Calculated properties

hexagonal diamond Si (space group P63/mmc), (10-10) surface, 16.7 Å film, hydrogen-capped / PBE / electron affinity: 3.85 eV
LiSbTe2 (space group P-3m1), (10-10) surface, 14.8 Å film / PBEsol / electron affinity: 4.17 eV
monoclinic NaAgH2F4(010) surface (space group C2/m), 8.8 Å film / SCAN / electron affinity: 2.87 eV
orthorhombic Al5NP4(100) surface (space group Imm2), 7.5 Å film / LDA / electron affinity: 4.40 eV